Formula, Symmetry, Theory, Result
CaYNi2P2, #164, r2SCAN, mean Bader basin volume (Ca) 13.1 Å³; mean Bader basin volume (Y) 14.3 Å³; mean Bader basin volume (Ni) 15.7 Å³; mean Bader basin volume (P) 22.3 Å³
Cu2CdSiSeS3, Cm, GW (G0W0 from r2SCAN), quasiparticle weight at valence top 0.72; quasiparticle weight at conduction bottom 0.80